DFT results

Q: What does r2SCAN with half a core hole give for an O atom (neighbours Ga at 1.78 Å (which has 4 O), Zn at 2.02 Å (4 O), In at 2.18 Å (5 O); 2.22 Å from the defect) at an O vacancy (charge +2; the missing O was bonded to 2 In and 1 Ga; nearest metals In at 2.5 Å, In at 2.6 Å, Ga at 2.6 Å, Ga at 3.2 Å and Zn at 3.2 Å) in melt-quenched amorphous InGaZnO4 (quench rate 3 K/ps) (remark: such values missed their lab check; a learned potential made the glass)?
A: The shift of the onset of the O K-edge absorption (relative to the same atom without the defect) is -1.15 eV and the shift of the centroid of the O K-edge absorption (relative to the same atom without the defect) is -0.01 eV.